Computed values

monoclinic In5AlGa2N8 (space group Cm) / HSE06 (remark: doubtful: it includes the strain energy of another functional's geometry) / E_mix (ref. In5Al3N8 and In5Ga3N8, both Cm) 1.583 meV per atom